Formula & Space group & Method & E$_f$ [eV per atom] \\
\hline
V$_5$Cr$_2$Al$_5$O$_{18}$ & P$\bar{3}$, No. 147 & HSE06 & -2.8 \\
Ti$_4$SiB$_7$ & Pmmm, No. 47 & PBEsol & -1.0 \\
SnTaTi$_6$O & Pmn2$_1$, No. 31 & r2SCAN & -0.7 \\
La$_5$BaSb$_6$ & C2/m, No. 12 & r2SCAN & -1.4 \\
Ta3Ni4Pt2 & Immm & r2SCAN & -0.5 \\
SiAsSe & Pnna, No. 52 & r2SCAN+rVV10 & -0.3 \\
V3GaC & Cmcm & r2SCAN & -0.5 \\
AlNaC & P4/nmm, No. 129 & HSEsol & 0.1 \\